Ag₄NaP₂ (space group R3̄m, No. 166); DFT-PBEsol; density of states within about 0.2 eV of the Fermi level 0.280 states/eV per atom
Mn3Fe3GaGe (space group P4mm); DFT (LDA); density of states within about 0.2 eV of the Fermi level 0.928 states/eV per atom; spin polarisation near the Fermi level 12.31 %; largest spin moment on one atom 2.263 μB
PdNi (space group R3̄m, No. 166); DFT-PBE; density of states within about 0.2 eV of the Fermi level 1.599 states/eV per atom; mean Fermi velocity 2.829 10⁵ m/s; spin polarisation near the Fermi level -77.69 %; largest spin moment on one atom 0.857 μB
MnTiZn₂O₆ (space group P4/mmm, No. 123); AM05 (remark: not the ground state; doubtful); density of states within about 0.2 eV of the Fermi level 0.117 states/eV per atom; spin polarisation near the Fermi level 63.62 %
MoN (space group P6₃/mmc, No. 194); DFT-PBE; density of states within about 0.2 eV of the Fermi level 0.382 states/eV per atom
WHfC₂ (space group P4/mmm, No. 123); DFT-PBEsol; density of states within about 0.2 eV of the Fermi level 0.349 states/eV per atom; mean Fermi velocity 7.784 10⁵ m/s; shear modulus (Hill average) 212.8 GPa; Young's modulus (Hill average) 523.0 GPa; elastic constant C11 571.3 GPa; elastic constant C12 265.7 GPa
PtVS₄ (space group C2/m, No. 12), on the lattice of VPtSe4; optB88-vdW; density of states within about 0.2 eV of the Fermi level 0.452 states/eV per atom; spin polarisation near the Fermi level 71.10 %; largest spin moment on one atom 1.203 μB
A15 SnZr₃; DFT-PBEsol; density of states within about 0.2 eV of the Fermi level 1.384 states/eV per atom
KAg2BN2 (space group I4/mmm); rSCAN (remark: doubtful); density of states within about 0.2 eV of the Fermi level 0.034 states/eV per atom
MoW₂TaC₄ (space group Amm2, No. 38), on the lattice of TaW2MoN4; BLYP; density of states within about 0.2 eV of the Fermi level 0.355 states/eV per atom
CoRh (space group P6̄m2, No. 187), +2.4% biaxial strain in the (10-10) plane, other dimensions held; DFT-PBEsol; density of states within about 0.2 eV of the Fermi level 1.137 states/eV per atom; mean Fermi velocity 3.514 10⁵ m/s; spin polarisation near the Fermi level -20.49 %; largest spin moment on one atom 1.972 μB; energy relative to the unstrained cell 23.35 meV/atom; mean in-plane stress, positive in tension 12.18 GPa
TaGe (space group P6₃/mmc, No. 194); DFT (LDA); density of states within about 0.2 eV of the Fermi level 0.806 states/eV per atom; mean Fermi velocity 4.262 10⁵ m/s
Mo₅W₂ (space group C2/m, No. 12); DFT (LDA); density of states within about 0.2 eV of the Fermi level 0.575 states/eV per atom
PbRh₆Ge (space group P6̄m2, No. 187), -1.2% biaxial strain in the (0001) plane; DFT-PBEsol; density of states within about 0.2 eV of the Fermi level 0.835 states/eV per atom
Ni₃PtCo₃ (space group R3m, No. 160), +2% uniaxial strain along [0001], other dimensions held; DFT-PBEsol; density of states within about 0.2 eV of the Fermi level 1.287 states/eV per atom; spin polarisation near the Fermi level -73.40 %; largest spin moment on one atom 1.714 μB; energy relative to the unstrained cell 5.461 meV/atom; uniaxial stress, positive in tension 7.803 GPa
Cd₂SbPTe₆ (space group Cm, No. 8); PBEsol+D3(BJ); density of states within about 0.2 eV of the Fermi level 0.382 states/eV per atom
Hf2Sn2PI (space group P4mm); DFT-PBE (remark: doubtful); density of states within about 0.2 eV of the Fermi level 0.259 states/eV per atom
MgRuP2 (space group R3m), on the lattice of CdRuP2; rSCAN (remark: doubtful: the average over energy may be far from the value at the Fermi level itself, and can even change the other way); density of states within about 0.2 eV of the Fermi level 0.826 states/eV per atom
TiVSi4 (space group Amm2), +2.4% biaxial strain in the (010) plane; DFT-r2SCAN; density of states within about 0.2 eV of the Fermi level 0.434 states/eV per atom
ordered Sn₀.₁₂₅Ge₀.₇₅Si₀.₁₂₅ (space group R3m, No. 160); DFT-PBEsol; density of states within about 0.2 eV of the Fermi level 0.032 states/eV per atom
Zr5C2N3 (space group R-3m); DFT-PBEsol; density of states within about 0.2 eV of the Fermi level 0.248 states/eV per atom
ordered Sr₀.₅Ca₀.₅AlO₃ (space group P4/mmm, No. 123), -0.75% uniaxial strain along [001]; DFT-PBE; density of states within about 0.2 eV of the Fermi level 0.641 states/eV per atom; energy relative to the unstrained cell 0.476 meV/atom; uniaxial stress, positive in tension -1.750 GPa
C15 Mo₂Zr (space group Fd3̄m, No. 227); DFT-r2SCAN; density of states within about 0.2 eV of the Fermi level 0.515 states/eV per atom
CoMnB₂ (space group Pmn2₁, No. 31); DFT-PBE; density of states within about 0.2 eV of the Fermi level 0.510 states/eV per atom; spin polarisation near the Fermi level -45.65 %; largest spin moment on one atom 1.777 μB
Ca2CuGe (space group Amm2); DFT-PBE; density of states within about 0.2 eV of the Fermi level 0.567 states/eV per atom; mean Fermi velocity 3.730 10⁵ m/s
Cu₂Sb₂Se₅, two-dimensional crystal; vdW-DF-cx; density of states within about 0.2 eV of the Fermi level 0.643 states/eV per atom
ordered PtNiGe₀.₅Si₁.₅ (space group Pm, No. 6); DFT-PBE; density of states within about 0.2 eV of the Fermi level 0.262 states/eV per atom
ordered CdSnSe₀.₅Te₁.₅ (space group P4/mmm, No. 123); DFT-PBE; density of states within about 0.2 eV of the Fermi level 0.212 states/eV per atom
TaTiSe₂Te₂ (space group Pm, No. 6); DFT-PBE; density of states within about 0.2 eV of the Fermi level 0.542 states/eV per atom
Ni₃Mn₃AsP₂ (space group P6̄, No. 174), +1.2% biaxial strain in the (0001) plane; rev-vdW-DF2; density of states within about 0.2 eV of the Fermi level 0.669 states/eV per atom; spin polarisation near the Fermi level -64.73 %; largest spin moment on one atom 2.304 μB
γ-Ni; DFT-PBE; density of states within about 0.2 eV of the Fermi level 1.694 states/eV per atom; mean Fermi velocity 2.759 10⁵ m/s; spin polarisation near the Fermi level -79.48 %; shear modulus (Hill average) 93.30 GPa; Young's modulus (Hill average) 241.8 GPa; elastic constant C11 274.4 GPa; vs observed: shear modulus = 80 GPa, Young's modulus = 207 GPa (bulk), C11 = 251 GPa (fcc, single crystal)
CsCl-type PtSc; DFT-r2SCAN; density of states within about 0.2 eV of the Fermi level 0.515 states/eV per atom; mean Fermi velocity 8.497 10⁵ m/s